First-principles data

- •N=Si2 center near the interface of Si3N4 on Si(001), 3.1 Å into the amorphous Si3N4 from interface 1, total charge 0, reaction: N• + H2 → N-H + H: DFT (r2SCAN) (remark: one path at one site in one model; the reactants have a lower arrangement; the products have a lower arrangement; only H's modes are counted; not checked against measurements) zero-point energy correction to the forward activation energy, with hydrogen -0.148 eV, ΔE_ZPE‡ (forward, D) -0.105 eV, ZPE(transition state) − ZPE(final state) for hydrogen -0.092 eV, zero-point energy correction to the reverse barrier for deuterium -0.065 eV, ΔZPE of reaction for H -0.056 eV, reaction-energy shift from zero-point motion for ²H -0.040 eV
- gas-phase reaction Cu(P(CH3)3)Cp → Cu(P(CH3)3) + Cp: a collision-limit estimate on r2SCAN-D4//PBE0-D3(BJ) with Lindemann falloff (remark: not checked against measurements) log10 of the upper-bound first-order rate constant (s⁻¹) at 300 °C under 100 Pa of N2 -11.8
- Si(NH2)2F-NHSiH3 + NH3 reaction in water (Si–N bond breaking, silicon nitride cluster model), 3 further explicit waters, etchant at 1 mol/L, associative path: LC-ωPBE-D3(BJ)/SMD//B3LYP-D4 (remark: this method missed its lab check; in ωB97M-V/SMD it lies below a neighboring minimum, so is no barrier from that side) G(TS4) − G(separated reactants) for H transfer at 25 °C 56.9 kJ mol⁻¹
- low-density amorphous InGaZnO4 (4.75 g/cm³), O atom (bonded to 1 In and 2 Ga; 2.93 Å from the defect) at an O vacancy holding one H (charge +1; as H on metal; the missing O was bonded to 1 In, 2 Ga and 1 Zn; nearest metals Ga at 1.9 Å, Ga at 2.2 Å, In at 2.3 Å, Zn at 2.5 Å and Ga at 3.0 Å): HSE06 on r2SCAN geometries (remark: such values missed their lab check; a learned potential made the glass) ¹⁷O quadrupolar coupling constant C_Q 5.98 MHz
- CoSi growth by thermal ALD from cobalt acetylacetonate, Co(acac)3, followed by SiH3N(CH3)2 on a CoSi(100) surface terminated by both Co and Si, doses: 10 Pa for 2 s then 100 Pa for 10 s, with 5 s purges, acac: acetylacetonate: a mean-field microkinetic model on rev-vdW-DF2 (worse than guessing on published processes) (remark: this model missed its lab check; the model has no sink for the precursor's carbon, so any that stays limits growth; no growth of CoSi, with solid SiO2 favoured; that may be false, as this functional puts deposition too far uphill; not yet steady) net GPC (Co, 100 °C) 0.00 atoms/nm², net GPC (Si, 100 °C) 0.0060 atoms/nm²
- the gas-phase dissociative ionization e⁻ + YH2(OH) → YH2⁺ + OH + 2 e⁻: PBE0-D3(BJ)//ωB97X-D3(BJ) (remark: not checked against measurements) reaction threshold energy from thermochemistry at 0 K 11.65 eV
- slab model of the orthorhombic Pca21 Hf0.5Zr0.5O2 (011) surface (free-standing, 12 cation layers), polar axis c, Hf and Zr in alternate planes, with 1 × (OH⁻ added on the positive face and H⁺ added on the negative face) per 37 Å² cell: r2SCAN+rVV10 (remark: not checked against measurements) out-of-plane distance between metal-ion layers 7 and 8, numbered from the positively poled face 1.769 angstrom, out-of-plane distance between metal-ion layers 8 and 9, numbered from the positively poled face 1.809 angstrom, out-of-plane distance between metal-ion layers 9 and 10, numbered from the positively poled face 1.753 angstrom, out-of-plane distance between metal-ion layers 10 and 11, numbered from the positively poled face 1.869 angstrom, out-of-plane distance between metal-ion layers 11 and 12, numbered from the positively poled face 1.612 angstrom
- wz-AlN:Ca,Si with 16.7% Ca and 16.7% Si as percentages of all cation sites, (0001) film at +3% biaxial strain, one quasi-random Al32Ca8Si8N48 cell, single domain: DFT-LDA (remark: not checked against measurements) elastic tensor component C11 265 GPa, elastic tensor component C12 99 GPa, elastic tensor component C13 103 GPa, elastic tensor component C33 235 GPa, elastic tensor component C44 100 GPa
- amorphous-phase Ga2O3, O atom (bonded to 3 Ga; 3.86 Å from the defect) at interstitial H (charge -1; as a hydroxyl; nearest metals Ga at 2.4 Å, Ga at 2.7 Å, Ga at 2.8 Å, Ga at 2.9 Å and Ga at 3.1 Å): HSE06 on r2SCAN geometries (remark: such values missed their lab check; a learned potential made the glass; metals trap two of the electrons, and in HSE06 such forms are almost never as stable as charge +1; the sign means little, as η is near 1) ¹⁷O quadrupolar coupling constant C_Q -4.85 MHz
- vanadium disilicide (P6222), free-standing [0001] NW (diameter 0.48 nm), 9 atoms per repeat, as V3Si6, 300 K, current along the wire: PBEsol on rescaled r2SCAN geometries (remark: not checked against measurements; partly reconstructed from the ideal cut; functionals differ widely on its moments) conductance in the ballistic limit 1.08 G₀, Sharvin conductance per unit cross section G_Sh/A 0.471 ×10¹⁵ S/m², area-normalized ballistic conductance relative to bulk 1.08, fraction of bulk conductivity at the same constant scattering time 0.981, G↑/(G↑ + G↓) in the ballistic limit (↑ = majority spin) 53 %
- HfO2 (Pca21), interstitial H, charge -1, C1 symmetry, local vibrational mode: the highest of 3: PBEsol at r2SCAN's lattice harmonic vibrational frequency (96-site supercell, single k-point) 1529 cm^-1
- surface reaction Al(C2H5)3F(ads) + RuF4(ads) → Al(C2H5)2F(ads) + Ru(C2H5)F4(ads) on Al-terminated RuAl(100): rev-vdW-DF2 (remark: this method missed its lab check; the barrier may be too low, as DFT didn't follow the whole path) activation energy relative to the separately adsorbed reactants 1.19 eV
- isolated neutral Ni–W diatomic system, lowest electronic state found, head-on collision, by centre-of-mass energy: scalar-relativistic MP2 (remark: not checked against measurements; lacks spin-orbit coupling, which matters here; less sure, as one determinant describes the pair poorly; far from CCSD(T), as second order isn't enough) distance of closest approach r_0 at E = 1 eV 1.643 angstrom, distance of closest approach r_0 at E = 3 eV 1.591 angstrom, distance of closest approach r_0 at E = 30 eV 1.267 angstrom
- fluorinated (111) surface of MgO bearing 13.1 bridging F per nm², following replacement of 2.2 O per nm² by 2 F apiece, reaction O(surface) + F2(g) → 2 F(surface) + 1/2 O2(g), 0.92 nm² cell: HSE06//r2SCAN+rVV10 (remark: not checked against measurements; a rebuilt layer, which a real surface needn't reach) mean reaction energy between zero coverage and this coverage -4.04 eV
- diamond cubic silicon (Fd-3m), gold at a substitutional site next to interstitial fluorine, charge +1, spin 1/2, about Cs symmetry, nucleus: Si with 4 Si at 2.34 to 2.35 Å, 3.72 Å from the atom with the most spin: DD-PBE0 on HSE06 geometries (remark: the isotropic part lacks core polarization) ²⁹Si isotropic hyperfine coupling constant -36.3 MHz, ²⁹Si anisotropic hyperfine parameter b (with A∥ = a + 2b) -6.77 MHz
- wurtzite beryllium oxide (P63mc), silicon incorporated on the beryllium sublattice, neutral, 1e20 defects/cm³: PBEsol (partly with r2SCAN force constants) + T-matrix and Boltzmann transport (remark: the same calculation in r2SCAN missed its lab check; rough, as a distortion around the defect is nearly unstable) average defect scattering rate of 3 THz phonons from the force-constant difference alone 360 ns⁻¹, average defect scattering rate of 4 THz phonons from the force-constant difference alone 48 ns⁻¹, average defect scattering rate of 6 THz phonons from the force-constant difference alone 220 ns⁻¹, average defect scattering rate of 8 THz phonons from the force-constant difference alone 140 ns⁻¹, average defect scattering rate of 12 THz phonons from the force-constant difference alone 140 ns⁻¹, average defect scattering rate of 16 THz phonons from the force-constant difference alone 150 ns⁻¹